DFT results

Calculations on a pair made of nitrogen-site arsenic and gallium-site iron in wurtzite gallium mononitride (charge +1, spin 2, about C3v symmetry, nucleus: Ga with 3 N at 1.92 to 1.93 Å and 1 As at 2.32 Å, 3.83 Å from the atom with the most spin, mean of 3 alike) with DD-PBE0 on HSE06 geometries (remark: may be spin-contaminated) yield an e²qQ/h for ⁶⁹Ga of 21.8 MHz and a spin-up minus spin-down electron count in the atom's Voronoi cell of 0.008 electrons. With HSE06, we obtain for a pair made of gallium-site zinc and the lithium interstitial in β-gallium sesquioxide (space group C2/m, monoclinic) (charge +2, spin 1, on the Ga site with 4 O at a mean 1.84 Å, about Cs symmetry, nucleus: Ga with 4 O at 1.82 to 1.89 Å, 1.89 Å from the atom with the most spin, mean of 2 alike) an e²qQ/h for ⁶⁹Ga of 25.0 MHz, a η_Q of 0.67, a spin-up minus spin-down electron count in the atom's Voronoi cell of -0.006 electrons, a PAW-sphere s spin population of the atom of -0.004 electrons, a p-projected spin magnetization within the atom's PAW sphere of -0.009 electrons and an integrated d spin density inside the atomic PAW sphere of 0.005 electrons. Calculations on Ga on Hf's site next to W on Hf's site in HfZrO4 (space group Pc) (polar orthorhombic phase, Hf and Zr in alternate (001) planes, charge 0, spin 1/2, about C1 symmetry, nucleus: Ga with 6 O at 1.93 to 2.25 Å, part of the defect, 3.71 Å from the atom with the most spin) with PBEsol on HSE06 geometries yield an e²qQ/h for ⁶⁹Ga of 9.17 MHz and a spin-up minus spin-down electron count in the atom's Voronoi cell of 0.000 electrons. Calculations on Ga on Zr's site in monoclinic ZrO2 (space group P21/c) (charge 0, spin 1/2, about C1 symmetry, nucleus: Ga with 6 O at 1.91 to 2.16 Å, part of the defect, 2.16 Å from the atom with the most spin) with r²SCAN on HSE06 geometries (remark: a lower, rearranged state exists) yield an e²qQ/h for ⁶⁹Ga of 22.5 MHz and a spin-up minus spin-down electron count in the atom's Voronoi cell of -0.007 electrons.